Calculated properties

compound  theory  remark  result
amorphous Ta₀.₇₇Sc₀.₁₆Hf₀.₀₇Ox  r²SCAN  a learned potential made the glass  static dielectric constant ε0 20.225
amorphous Fe54Co18Ta18B10  r²SCAN  a learned potential made the glass  isochoric specific heat capacity from harmonic phonons at 100 K 0.177 J/(g K); isochoric specific heat capacity from harmonic phonons at 150 K 0.236 J/(g K); isochoric specific heat capacity from harmonic phonons at 200 K 0.269 J/(g K); isochoric specific heat capacity from harmonic phonons at 250 K 0.288 J/(g K); isochoric specific heat capacity from harmonic phonons at 300 K 0.300 J/(g K); isochoric specific heat capacity from harmonic phonons at 400 K 0.314 J/(g K)